{"formula": "diamond (C)", "case": "point defect Co(C), net charge 0, spin state S = 1/2, defect symmetry ~C2v", "xc": "r2SCAN on HSE06 geometries", "summed spin population Σρ(C) [electrons]": 0.49, "summed spin population Σρ(Co) [electrons]": 0.51}